Computed values

Bi2Ge3Te6 in R-3m was studied in r²SCAN+D4, where its average surface energy γ_avg of the Wulff particle equals 0.23 J/m^2, its percentage of total facet area from the dominant form in the equilibrium morphology equals 52 %, its flatness of the Wulff construction equals 2.62, its elongation of the Wulff shape equals 1, its sphericity of the equilibrium crystal shape equals 0.78 and its formation energy of a 5 nm nanoparticle equals -0.056 eV atom⁻¹.

Within r2SCAN, the (21-30) face of CaInN (calcium indium nitride) in P6_3mc is found to have a surface energy γ of 0.89 J/m^2.